Calculated properties

Calculations on orthorhombic Y2Cu2Ge (space group Cmmm, No. 65) with SevenNet-0 (machine-learned potential) yield a lowest optical phonon frequency at Γ (imaginary shown as negative) of 74.64 cm⁻¹.

Calculations on Au5In (space group R32) with PET-OMat-S (machine-learned potential) yield a lowest optical phonon frequency at Γ (imaginary shown as negative) of 46.13 cm⁻¹.

Calculations on triclinic C14H12N2S4 (space group P-1, No. 2) (pressurized to 2 GPa) with r2SCAN+D3(BJ) yield a lowest optical phonon frequency at Γ (imaginary shown as negative) of 67.05 cm⁻¹.

Calculations on orthorhombic TaTi2Cr4Mo (space group Pmmm, No. 47) with PBEsol yield a lowest optical phonon frequency at Γ (imaginary shown as negative) of 99.03 cm⁻¹.

Calculations on orthorhombic CuCo (space group Pmma, No. 51) with EAM (force field) yield a lowest optical phonon frequency at Γ (imaginary shown as negative) of 117.4 cm⁻¹.

Calculations on monoclinic Fe2Se3O12 (space group P21/c, No. 14) with r2SCAN (remark: not the ground state) yield a lowest optical phonon frequency at Γ (imaginary shown as negative) of 53.85 cm⁻¹.

Calculations on tetragonal MgZnGa (space group I4mm, No. 107) with WC yield a lowest optical phonon frequency at Γ (imaginary shown as negative) of 132.8 cm⁻¹.

Calculations on tetragonal Rh2ZnPtBi8 (space group I4/mmm, No. 139) with PBEsol yield a lowest optical phonon frequency at Γ (imaginary shown as negative) of 46.49 cm⁻¹.

With PBEsol, we obtain for tetragonal WTi8 (space group I4/mmm, No. 139) a lowest optical phonon frequency at Γ (imaginary shown as negative) of -93.88 cm⁻¹.

With r2SCAN+D3(BJ), we obtain for rhombohedral C12H12CrO6 (space group R3, No. 146) a lowest optical phonon frequency at Γ (imaginary shown as negative) of 67.60 cm⁻¹.

Calculations on NbMn8Ni3 (space group P3m1) with SevenNet-l3i5 (machine-learned potential) yield a lowest optical phonon frequency at Γ (imaginary shown as negative) of 69.60 cm⁻¹.

Calculations on triclinic Ge2H7N3O2 (space group P-1, No. 2) with SevenNet-l3i5+D3(BJ) (machine-learned potential) yield a lowest optical phonon frequency at Γ (imaginary shown as negative) of 41.80 cm⁻¹.

Calculations on C2H5Cl (space group P21/c) (at 1 GPa) with HSE06+D3(BJ) yield a lowest optical phonon frequency at Γ (imaginary shown as negative) of 29.05 cm⁻¹.

Calculations on tetragonal La2Ir4GaGe3 (space group P-4m2, No. 115) with SevenNet-0 (machine-learned potential) yield a lowest optical phonon frequency at Γ (imaginary shown as negative) of 34.26 cm⁻¹.

Calculations on orthorhombic AgCu2 (space group Cmcm, No. 63) with HSE06 yield a lowest optical phonon frequency at Γ (imaginary shown as negative) of 58.75 cm⁻¹.

Calculations on tetragonal MnAg9Au2 (space group P4/mmm, No. 123) with PET-OMat-S (machine-learned potential) yield a lowest optical phonon frequency at Γ (imaginary shown as negative) of 46.35 cm⁻¹.

With PET-MAD-S 1.6+D3(BJ) (machine-learned potential), we obtain for HgZnSSe (space group R3m) a lowest optical phonon frequency at Γ (imaginary shown as negative) of 29.24 cm⁻¹.

Calculations on orthorhombic AuCuZn2 (space group Pmmn, No. 59) (under biaxial strain of -2.4% in the (001) plane, other dimensions fixed) with PET-OMat-S (machine-learned potential) yield a lowest optical phonon frequency at Γ (imaginary shown as negative) of 57.26 cm⁻¹.

With PET-OMat-S (machine-learned potential), we obtain for orthorhombic Ta2Ir5Rh (space group Amm2, No. 38) a lowest optical phonon frequency at Γ (imaginary shown as negative) of 98.48 cm⁻¹.

With PBEsol, we obtain for orthorhombic Cd2HgO3 (space group Imm2, No. 44) a lowest optical phonon frequency at Γ (imaginary shown as negative) of 29.77 cm⁻¹.

With MACE-MPA-0+D3(BJ) (machine-learned potential), we obtain for Cs4Ag2AsBi (space group Amm2) a lowest optical phonon frequency at Γ (imaginary shown as negative) of 31.15 cm⁻¹.

With LDA, we obtain for rhombohedral GaBPAs (space group R3m, No. 160) (+2.4% biaxial strain parallel to (0001)) a lowest optical phonon frequency at Γ (imaginary shown as negative) of 97.29 cm⁻¹.

With SevenNet-l3i5 (machine-learned potential), we obtain for monoclinic Pt4RhCu5 (space group C2/m, No. 12) a lowest optical phonon frequency at Γ (imaginary shown as negative) of 57.51 cm⁻¹.

Calculations on rhombohedral Hg3ZnSe2Te2 (space group R3m, No. 160) with Stillinger-Weber (force field) yield a lowest optical phonon frequency at Γ (imaginary shown as negative) of 29.07 cm⁻¹.